Computed values

Formula	Method	Energy from the start [eV]
C: diamond with 4 H added, in charge state −1, structure 2710a4	PBEsol	-6.03